DFT results

Q: What does r2SCAN meta-GGA give for Hf2Ni2Sn (P4/mbm) (r2SCAN structure)?
A: The ballistic conductance per area (across the (001) plane) is 0.701 ×10¹⁵ S/m², the ballistic conductance per area (across the (100) plane) is 0.257 ×10¹⁵ S/m², the ballistic conductance per area (across the (110) plane) is 0.247 ×10¹⁵ S/m², the ballistic conductance per area (across the (101) plane) is 0.648 ×10¹⁵ S/m² and the ballistic conductance per area (across the (111) plane) is 0.607 ×10¹⁵ S/m².

Q: What does DFT (PBEsol) give for Li2La2Si3 (Cmcm) (r2SCAN structure, axes a < c < b)?
A: The ballistic conductance per area (across the (001) plane) is 0.114 ×10¹⁵ S/m², the ballistic conductance per area (across the (100) plane) is 0.115 ×10¹⁵ S/m², the ballistic conductance per area (across the (010) plane) is 0.0679 ×10¹⁵ S/m², the ballistic conductance per area (across the (110) plane) is 0.115 ×10¹⁵ S/m², the ballistic conductance per area (across the (101) plane) is 0.116 ×10¹⁵ S/m² and the ballistic conductance per area (across the (011) plane) is 0.110 ×10¹⁵ S/m².

Task: estimate the r2SCAN meta-GGA result for Na₃Pt₄Ge₄ (I4̄3m) (r2SCAN structure).
Answer: ballistic conductance per area (across the (001) plane) 0.299 ×10¹⁵ S/m², ballistic conductance per area (across the (110) plane) 0.301 ×10¹⁵ S/m² and ballistic conductance per area (across the (111) plane) 0.313 ×10¹⁵ S/m²

Task: estimate the r2SCAN with spin–orbit coupling result for LuPdGa₂ (Cmcm) (r2SCAN structure, axes a < c < b).
Answer: ballistic conductance per area (across the (001) plane) 0.458 ×10¹⁵ S/m², ballistic conductance per area (across the (100) plane) 0.535 ×10¹⁵ S/m², ballistic conductance per area (across the (010) plane) 0.435 ×10¹⁵ S/m², ballistic conductance per area (across the (110) plane) 0.520 ×10¹⁵ S/m², ballistic conductance per area (across the (101) plane) 0.523 ×10¹⁵ S/m² and ballistic conductance per area (across the (011) plane) 0.478 ×10¹⁵ S/m²

Q: What does LAK give for SrIn₂ (P6₃/mmc) (r2SCAN structure)?
A: The ballistic conductance per area (across the (0001) plane) is 0.0386 ×10¹⁵ S/m², the ballistic conductance per area (across the (10-10) plane) is 0.0665 ×10¹⁵ S/m², the ballistic conductance per area (across the (11-20) plane) is 0.0672 ×10¹⁵ S/m² and the ballistic conductance per area (across the (10-11) plane) is 0.0620 ×10¹⁵ S/m².

Task: estimate the r2SCAN meta-GGA result for Cu₂Al₃ (P3̄m1) (r2SCAN structure).
Answer: ballistic conductance per area (across the (0001) plane) 0.542 ×10¹⁵ S/m², ballistic conductance per area (across the (10-10) plane) 0.564 ×10¹⁵ S/m², ballistic conductance per area (across the (11-20) plane) 0.557 ×10¹⁵ S/m² and ballistic conductance per area (across the (10-11) plane) 0.558 ×10¹⁵ S/m²

Q: What does r2SCAN with spin–orbit coupling give for ZrAs (Fm-3m) (r2SCAN structure) (remark: the lattice has imaginary phonons at 295 K in one or more functionals)?
A: The ballistic conductance per area (across the (001) plane) is 0.638 ×10¹⁵ S/m², the ballistic conductance per area (across the (110) plane) is 0.731 ×10¹⁵ S/m² and the ballistic conductance per area (across the (111) plane) is 0.776 ×10¹⁵ S/m².

Task: estimate the LAK result for LiBaGe₂ (Pnma) (r2SCAN structure, axes b < a < c).
Answer: ballistic conductance per area (across the (111) plane) 0.215 ×10¹⁵ S/m²

Q: What does HSE06 hybrid DFT give for Rh₃Tl₂S₂ (R3̄m) (r2SCAN structure)?
A: The ballistic conductance per area (across the (0001) plane) is 0.370 ×10¹⁵ S/m², the ballistic conductance per area (across the (10-10) plane) is 0.370 ×10¹⁵ S/m², the ballistic conductance per area (across the (11-20) plane) is 0.369 ×10¹⁵ S/m² and the ballistic conductance per area (across the (10-11) plane) is 0.373 ×10¹⁵ S/m².

Task: estimate the r2SCAN meta-GGA result for α-LiBi (r2SCAN structure).
Answer: ballistic conductance per area (across the (001) plane) 0.422 ×10¹⁵ S/m², ballistic conductance per area (across the (100) plane) 0.767 ×10¹⁵ S/m², ballistic conductance per area (across the (110) plane) 0.866 ×10¹⁵ S/m², ballistic conductance per area (across the (101) plane) 0.706 ×10¹⁵ S/m² and ballistic conductance per area (across the (111) plane) 0.831 ×10¹⁵ S/m²

Task: estimate the HSE06 hybrid DFT result for Ag3Sb (Pmmn) (r2SCAN structure, axes a < c < b).
Answer: ballistic conductance per area (across the (001) plane) 0.182 ×10¹⁵ S/m², ballistic conductance per area (across the (100) plane) 0.243 ×10¹⁵ S/m², ballistic conductance per area (across the (010) plane) 0.199 ×10¹⁵ S/m², ballistic conductance per area (across the (110) plane) 0.234 ×10¹⁵ S/m², ballistic conductance per area (across the (101) plane) 0.226 ×10¹⁵ S/m² and ballistic conductance per area (across the (011) plane) 0.198 ×10¹⁵ S/m²

Task: estimate the LAK result for Lu₃Ru (Pnma) (r2SCAN structure, axes c < a < b).
Answer: ballistic conductance per area (across the (001) plane) 0.176 ×10¹⁵ S/m², ballistic conductance per area (across the (100) plane) 0.159 ×10¹⁵ S/m², ballistic conductance per area (across the (010) plane) 0.245 ×10¹⁵ S/m², ballistic conductance per area (across the (110) plane) 0.193 ×10¹⁵ S/m², ballistic conductance per area (across the (101) plane) 0.172 ×10¹⁵ S/m² and ballistic conductance per area (across the (011) plane) 0.194 ×10¹⁵ S/m²

Task: estimate the HSE06 hybrid DFT result for rock-salt LuS (Fm-3m) (r2SCAN structure).
Answer: ballistic conductance per area (across the (001) plane) 0.739 ×10¹⁵ S/m², ballistic conductance per area (across the (110) plane) 0.810 ×10¹⁵ S/m² and ballistic conductance per area (across the (111) plane) 0.835 ×10¹⁵ S/m²

Q: What does HSE06 hybrid DFT give for HfRhGe (P6̄2m) (r2SCAN structure)?
A: The ballistic conductance per area (across the (0001) plane) is 0.446 ×10¹⁵ S/m², the ballistic conductance per area (across the (10-10) plane) is 0.287 ×10¹⁵ S/m², the ballistic conductance per area (across the (11-20) plane) is 0.291 ×10¹⁵ S/m² and the ballistic conductance per area (across the (10-11) plane) is 0.432 ×10¹⁵ S/m².

Q: What does DFT (PBEsol) give for SrTl (Pm3̄m) (r2SCAN structure)?
A: The ballistic conductance per area (across the (001) plane) is 0.457 ×10¹⁵ S/m², the ballistic conductance per area (across the (110) plane) is 0.554 ×10¹⁵ S/m² and the ballistic conductance per area (across the (111) plane) is 0.601 ×10¹⁵ S/m².

Q: What does HSE06 hybrid DFT give for TiOsGe (Ima2) (r2SCAN structure, axes c < a < b)?
A: The ballistic conductance per area (across the (001) plane) is 0.0896 ×10¹⁵ S/m², the ballistic conductance per area (across the (100) plane) is 0.166 ×10¹⁵ S/m², the ballistic conductance per area (across the (010) plane) is 0.0826 ×10¹⁵ S/m², the ballistic conductance per area (across the (110) plane) is 0.157 ×10¹⁵ S/m², the ballistic conductance per area (across the (101) plane) is 0.135 ×10¹⁵ S/m² and the ballistic conductance per area (across the (011) plane) is 0.0924 ×10¹⁵ S/m².

Q: What does DFT (PBEsol) give for A15 V₃Sb (r2SCAN structure)?
A: The ballistic conductance per area (across the (001) plane) is 0.271 ×10¹⁵ S/m², the ballistic conductance per area (across the (110) plane) is 0.280 ×10¹⁵ S/m² and the ballistic conductance per area (across the (111) plane) is 0.288 ×10¹⁵ S/m².

Task: estimate the r2SCAN with spin–orbit coupling result for Pd₃Pb₂As (Cmc2₁) (r2SCAN structure, axes c < b < a).
Answer: ballistic conductance per area (across the (111) plane) 0.305 ×10¹⁵ S/m²

Task: estimate the HSE06 hybrid DFT result for Lu4Ni13C4 (Cmmm) (r2SCAN structure, axes c < a < b).
Answer: ballistic conductance per area (across the (111) plane) 0.252 ×10¹⁵ S/m²

Task: estimate the r2SCAN with spin–orbit coupling result for RhPb (P6/mmm) (r2SCAN structure).
Answer: ballistic conductance per area (across the (0001) plane) 0.837 ×10¹⁵ S/m², ballistic conductance per area (across the (10-10) plane) 0.216 ×10¹⁵ S/m², ballistic conductance per area (across the (11-20) plane) 0.220 ×10¹⁵ S/m² and ballistic conductance per area (across the (10-11) plane) 0.635 ×10¹⁵ S/m²

Q: What does LAK give for rock salt YAs (Fm3̄m) (r2SCAN structure)?
A: The ballistic conductance per area (across the (001) plane) is 0.0540 ×10¹⁵ S/m², the ballistic conductance per area (across the (110) plane) is 0.0552 ×10¹⁵ S/m² and the ballistic conductance per area (across the (111) plane) is 0.0560 ×10¹⁵ S/m².

Q: What does r2SCAN meta-GGA give for Zr₂Ni₁₂P₇ (P6̄) (r2SCAN structure)?
A: The ballistic conductance per area (across the (0001) plane) is 0.255 ×10¹⁵ S/m², the ballistic conductance per area (across the (10-10) plane) is 0.138 ×10¹⁵ S/m², the ballistic conductance per area (across the (11-20) plane) is 0.137 ×10¹⁵ S/m² and the ballistic conductance per area (across the (10-11) plane) is 0.245 ×10¹⁵ S/m².

Q: What does LAK give for SrNi₁₂B₆ (R3̄m) (r2SCAN structure)?
A: The ballistic conductance per area (across the (0001) plane) is 0.532 ×10¹⁵ S/m², the ballistic conductance per area (across the (10-10) plane) is 0.531 ×10¹⁵ S/m², the ballistic conductance per area (across the (11-20) plane) is 0.520 ×10¹⁵ S/m² and the ballistic conductance per area (across the (10-11) plane) is 0.524 ×10¹⁵ S/m².

Task: estimate the DFT (PBEsol) result for Na2In (C2221) (r2SCAN structure, axes a < c < b) (remark: its Fermi surface is small, so slight doping could change this greatly).
Answer: ballistic conductance per area (across the (001) plane) 0.0460 ×10¹⁵ S/m², ballistic conductance per area (across the (100) plane) 0.0454 ×10¹⁵ S/m², ballistic conductance per area (across the (010) plane) 0.0387 ×10¹⁵ S/m², ballistic conductance per area (across the (110) plane) 0.0433 ×10¹⁵ S/m², ballistic conductance per area (across the (101) plane) 0.0458 ×10¹⁵ S/m² and ballistic conductance per area (across the (011) plane) 0.0450 ×10¹⁵ S/m²

Task: estimate the r2SCAN meta-GGA result for CaCuIn₂ (Cmcm) (r2SCAN structure, axes a < c < b).
Answer: ballistic conductance per area (across the (111) plane) 0.411 ×10¹⁵ S/m²

Q: What does DFT (PBEsol) give for A15 Mo₃Sn (r2SCAN structure)?
A: The ballistic conductance per area (across the (001) plane) is 0.771 ×10¹⁵ S/m², the ballistic conductance per area (across the (110) plane) is 0.749 ×10¹⁵ S/m² and the ballistic conductance per area (across the (111) plane) is 0.748 ×10¹⁵ S/m².

Task: estimate the LAK result for LiPt₃B (P6̄2m) (r2SCAN structure).
Answer: ballistic conductance per area (across the (0001) plane) 0.919 ×10¹⁵ S/m², ballistic conductance per area (across the (10-10) plane) 0.346 ×10¹⁵ S/m², ballistic conductance per area (across the (11-20) plane) 0.336 ×10¹⁵ S/m² and ballistic conductance per area (across the (10-11) plane) 0.870 ×10¹⁵ S/m²

Q: What does HSE06 hybrid DFT give for Sc2RuIn (P4/mmm) (r2SCAN structure)?
A: The ballistic conductance per area (across the (001) plane) is 0.452 ×10¹⁵ S/m², the ballistic conductance per area (across the (100) plane) is 0.282 ×10¹⁵ S/m², the ballistic conductance per area (across the (110) plane) is 0.322 ×10¹⁵ S/m², the ballistic conductance per area (across the (101) plane) is 0.355 ×10¹⁵ S/m² and the ballistic conductance per area (across the (111) plane) is 0.359 ×10¹⁵ S/m².

Task: estimate the LAK result for Pt2Mo-type VNi₂ (Immm) (remark: not checked against measurements).
Answer: ballistic conductance per area (across the (001) plane) 0.572 ×10¹⁵ S/m², ballistic conductance per area (across the (100) plane) 1.50 ×10¹⁵ S/m², ballistic conductance per area (across the (010) plane) 1.11 ×10¹⁵ S/m², ballistic conductance per area (across the (110) plane) 1.35 ×10¹⁵ S/m², ballistic conductance per area (across the (101) plane) 1.43 ×10¹⁵ S/m² and ballistic conductance per area (across the (011) plane) 1.02 ×10¹⁵ S/m²

Task: estimate the r2SCAN meta-GGA result for weberite-type Ag₂Te₂O₇ (r2SCAN structure, axes a < c < b) (remark: its Fermi surface is small, so slight doping could change this greatly; it has a gap, or nearly one, in some functional, so may be no metal).
Answer: ballistic conductance per area (across the (001) plane) 0.0195 ×10¹⁵ S/m², ballistic conductance per area (across the (100) plane) 0.0264 ×10¹⁵ S/m², ballistic conductance per area (across the (010) plane) 0.0327 ×10¹⁵ S/m², ballistic conductance per area (across the (110) plane) 0.0274 ×10¹⁵ S/m², ballistic conductance per area (across the (101) plane) 0.0245 ×10¹⁵ S/m² and ballistic conductance per area (across the (011) plane) 0.0252 ×10¹⁵ S/m²

Task: estimate the LAK result for TaNiAs (Pnma) (r2SCAN structure, axes b < a < c).
Answer: ballistic conductance per area (across the (111) plane) 0.153 ×10¹⁵ S/m²

Task: estimate the LAK result for Y₂CH₂ (P3̄m1) (r2SCAN structure) (remark: its Fermi surface is small, so slight doping could change this greatly).
Answer: ballistic conductance per area (across the (0001) plane) 0.0294 ×10¹⁵ S/m², ballistic conductance per area (across the (10-10) plane) 0.0242 ×10¹⁵ S/m², ballistic conductance per area (across the (11-20) plane) 0.0241 ×10¹⁵ S/m² and ballistic conductance per area (across the (10-11) plane) 0.0247 ×10¹⁵ S/m²